crystal	system	theory	remark	electron energy at the peak of the ionization cross section [eV]
gaseous Se(OH)(OEt)	name: ethoxo(hydroxo)selenium	binary-encounter-Bethe (BEB) theory on G0W0 levels//ωB97X-D3(BJ)	not checked against measurements	76
gaseous Si(SiH3)F	name: fluoro(silyl)silicon	binary-encounter-Bethe (BEB) theory on G0W0 levels//ωB97X-D3(BJ)	not checked against measurements	64
gaseous AlEtCl	name: chloro(ethyl)aluminium	binary-encounter-Bethe (BEB) theory on G0W0 levels//ωB97X-D3(BJ)	not checked against measurements	64
gaseous ZnHCl	name: chlorohydridozinc	binary-encounter-Bethe (BEB) theory on G0W0 levels//ωB97X-D3(BJ)	not checked against measurements	76
gaseous Ge(OH)(dmap)	name: (1-dimethylamino-2-propoxo)(hydroxo)germanium	binary-encounter-Bethe (BEB) theory on G0W0 levels//ωB97X-D3(BJ)	not checked against measurements	76
gaseous SnBr	name: tin monobromide	binary-encounter-Bethe (BEB) theory on G0W0 levels//ωB97X-D3(BJ)	not checked against measurements	50
gaseous OtBu	name: tert-butoxyl radical	binary-encounter-Bethe (BEB) theory on G0W0 levels//ωB97X-D3(BJ)	not checked against measurements	78
gaseous BMeI	name: iodo(methyl)boron	binary-encounter-Bethe (BEB) theory on G0W0 levels//ωB97X-D3(BJ)	not checked against measurements	60
gaseous [AlBr3]2	name: aluminium tribromide dimer	binary-encounter-Bethe (BEB) theory on G0W0 levels//ωB97X-D3(BJ)	not checked against measurements	60
gaseous AlMe2(OH2)	name: aquadimethylaluminium	binary-encounter-Bethe (BEB) theory on G0W0 levels//ωB97X-D3(BJ)	not checked against measurements	64
gaseous InCl3(thf)	name: trichloro(tetrahydrofuran)indium	binary-encounter-Bethe (BEB) theory on G0W0 levels//ωB97X-D3(BJ)	not checked against measurements	75
gaseous Ga(SMe)3	name: tris(methanethiolato)gallium	binary-encounter-Bethe (BEB) theory on G0W0 levels//ωB97X-D3(BJ)	not checked against measurements	66